First-principles data

Crystal; System; Theory; Remark; Result
gas-phase reaction RuO4 + Si(OH)3(Si(OH)3) → RuO2(OSi(OH)3)2; "second reactant: a molecular model of an oxygen vacancy, which is an Si-Si bond; surface modeled: silica"; PBE0-D3(BJ) on a saddle from the learned potential OrbMol-v2; "not checked against measurements; DFT didn't confirm this saddle"; singlet transition-state energy without ZPE relative to the free reactants 3.5 kJ/mol
the gas-phase addition MoO2I2 + NH3 → Mo(NH2O)(OH)I2; -; ωB97M-V on a saddle from the learned potential OrbMol-v2; "not checked against measurements; DFT didn't confirm this saddle"; singlet transition-state energy without ZPE relative to the free reactants 348.1 kJ/mol
insertion reaction TiCl4 + SiF2 → Ti(SiClF2)Cl3 in the gas phase; -; PBE0-D3(BJ) on a saddle from the learned potential OrbMol-v2; "not checked against measurements; DFT didn't confirm this saddle"; singlet transition-state energy without ZPE relative to the free reactants -14.2 kJ/mol
exchange reaction Ir(CH2CHCH2)(CO)3(g) + Si2H6(g) → IrH(CO)3(g) + CH2CHCH2SiH2SiH3(g); -; r2SCAN-D4 on a saddle from the learned potential OrbMol-v2; "not checked against measurements; DFT didn't confirm this saddle"; electronic energy of the transition structure in step 1 of the 2-step singlet mechanism referenced to the isolated reactants 32.1 kJ/mol
gas-phase oxidative addition IrCp(CO) + CH4 → IrH(CH3)Cp(CO); -; r2SCAN-D4 on a saddle from the learned potential OrbMol-v2; "not checked against measurements; DFT didn't confirm this saddle; strong spin-orbit coupling is left out"; electronic energy of the transition structure in step 2 of the 2-step singlet mechanism referenced to the isolated reactants -56.4 kJ/mol
gas-phase N2H4 activation by MoCl4 through oxidative addition to yield Mo(NH2)2Cl4; -; r2SCAN-D4 on a saddle from the learned potential OrbMol-v2; "not checked against measurements; DFT didn't confirm this saddle"; electronic energy of the transition structure in step 2 of the 2-step singlet mechanism referenced to the isolated reactants 23.6 kJ/mol
the gas-phase oxygen transfer Co(CO)2(NO) + N2O → CoO(CO)2(NO) + N2; -; PW6B95-D3(BJ) on a saddle from the learned potential OrbMol-v2; "not checked against measurements; DFT didn't confirm this saddle; spin-contaminated"; "singlet transition-state energy without ZPE relative to the free reactants 176.5 kJ/mol; transition-state electronic energy relative to the separated reactants (triplet path, step 2 of 2) 106.2 kJ/mol"
exchange reaction WOCl4(g) + AlI3(g) → WOCl3I(g) + AlClI2(g); -; ωB97M-V on a saddle from the learned potential OrbMol-v2; "not checked against measurements; DFT didn't confirm this saddle"; singlet transition-state energy without ZPE relative to the free reactants -19.9 kJ/mol
exchange reaction RhCl(CO)2(g) + Si2H6(g) → RhH(CO)2(g) + SiH3SiH2Cl(g); -; PBE0-D3(BJ) on a saddle from the learned potential OrbMol-v2; "not checked against measurements; DFT didn't confirm this saddle"; electronic energy of the transition structure in step 1 of the 2-step singlet mechanism referenced to the isolated reactants -78.8 kJ/mol
protolytic elimination of H2 from IrH(CO)4 + HCl to form IrCl(CO)4 in the gas phase; -; PW6B95-D3(BJ) on a saddle from the learned potential OrbMol-v2; "not checked against measurements; DFT didn't confirm this saddle"; singlet transition-state energy without ZPE relative to the free reactants 152.3 kJ/mol
abstraction InCl3(g) + SiCl3(g) → InCl2(g) + SiCl4(g); -; PBE0-D3(BJ) on a saddle from the learned potential OrbMol-v2; "not checked against measurements; DFT didn't confirm this saddle"; TS electronic energy relative to isolated reactants (doublet surface) -27.6 kJ/mol
gas-phase addition pathway from RuO4 + NH3 to RuO3(NH2)(OH); -; PW6B95-D3(BJ) on a saddle from the learned potential OrbMol-v2; "not checked against measurements; DFT didn't confirm this saddle"; singlet transition-state energy without ZPE relative to the free reactants 139.3 kJ/mol
the gas-phase oxidative addition Ni(CO)3 + HCl → NiHCl(CO)3; -; ωB97M-V on a saddle from the learned potential OrbMol-v2; "not checked against measurements; DFT didn't confirm this saddle"; singlet transition-state energy without ZPE relative to the free reactants 55.9 kJ/mol
insertion reaction AlF3 + SiCl2 → Al(SiCl2F)F2 in the gas phase; -; r2SCAN-D4 on a saddle from the learned potential OrbMol-v2; "not checked against measurements; DFT didn't confirm this saddle"; electronic energy of the transition structure in step 2 of the 2-step singlet mechanism referenced to the isolated reactants -82.3 kJ/mol
the gas-phase abstraction AlH(CH3)2 + Cl → Al(CH3)2 + HCl; -; PBE0-D3(BJ) on a saddle from the learned potential OrbMol-v2; "not checked against measurements; DFT didn't confirm this saddle"; TS electronic energy relative to isolated reactants (doublet surface) -109.6 kJ/mol
gas-phase SiH4 activation by MoBr4 through oxidative addition to yield MoH(SiH3)Br4; -; r2SCAN-D4 on a saddle from the learned potential OrbMol-v2; "not checked against measurements; DFT didn't confirm this saddle"; singlet transition-state energy without ZPE relative to the free reactants 85.2 kJ/mol
insertion reaction MoO2I2 + SiH2 → MoO2(SiH2I)I in the gas phase; -; PBE0-D3(BJ) on a saddle from the learned potential OrbMol-v2; "not checked against measurements; DFT didn't confirm this saddle"; electronic energy of the transition structure in step 2 of the 2-step singlet mechanism referenced to the isolated reactants -201.5 kJ/mol
the gas-phase oxidative addition MoBr4 + NH3 → MoH(NH2)Br4; -; r2SCAN-D4 on a saddle from the learned potential OrbMol-v2; "not checked against measurements; DFT didn't confirm this saddle"; transition-state electronic energy relative to the separated reactants (triplet path) 182.2 kJ/mol
gas-phase oxidative addition IrCp(CO) + HI → IrHCpI(CO); -; ωB97M-V on a saddle from the learned potential OrbMol-v2; "not checked against measurements; DFT didn't confirm this saddle; strong spin-orbit coupling is left out"; transition-state electronic energy relative to the separated reactants (triplet path) -4.5 kJ/mol
the gas-phase addition MoO2F2 + CH4 → Mo(CH3O)(OH)F2; -; r2SCAN-D4 on a saddle from the learned potential OrbMol-v2; "not checked against measurements; DFT didn't confirm this saddle"; singlet transition-state energy without ZPE relative to the free reactants 305.1 kJ/mol
protolytic elimination of HI from TaI5 + HCOOH to form Ta(HCOO)I4 in the gas phase; -; ωB97M-V on a saddle from the learned potential OrbMol-v2; "not checked against measurements; DFT didn't confirm this saddle"; singlet transition-state energy without ZPE relative to the free reactants -21.4 kJ/mol
gas-phase oxidative addition RhCp + HCl → RhHCpCl; -; PBE0-D3(BJ) on a saddle from the learned potential OrbMol-v2; "not checked against measurements; DFT didn't confirm this saddle"; transition-state electronic energy relative to the separated reactants (triplet path, step 2 of 2) -72.3 kJ/mol
gas-phase oxidative addition Ru(cymene) + H2 → RuH2(cymene); cymene: p-cymene; PW6B95-D3(BJ) on a saddle from the learned potential OrbMol-v2; "not checked against measurements; DFT didn't confirm this saddle"; transition-state electronic energy relative to the separated reactants (triplet path, step 1 of 2) -15.8 kJ/mol
gas-phase addition pathway from MoOCl4 + SiH4 to MoH(SiH3O)Cl4; -; PBE0-D3(BJ) on a saddle from the learned potential OrbMol-v2; "not checked against measurements; DFT didn't confirm this saddle"; singlet transition-state energy without ZPE relative to the free reactants 105.0 kJ/mol
the gas-phase oxygen transfer Ru(C6H6) + N2O → RuO(C6H6) + N2; -; r2SCAN-D4 on a saddle from the learned potential OrbMol-v2; "not checked against measurements; DFT didn't confirm this saddle"; transition-state electronic energy relative to the separated reactants (triplet path, step 1 of 2) -36.3 kJ/mol
gas-phase H2 activation by RhCl3 through oxidative addition to yield RhH2Cl3; -; PW6B95-D3(BJ) on a saddle from the learned potential OrbMol-v2; "not checked against measurements; DFT didn't confirm this saddle; a ground state's spin is unsure; a far lower saddle may exist"; electronic energy of the transition structure in step 1 of the 2-step singlet mechanism referenced to the isolated reactants -3.9 kJ/mol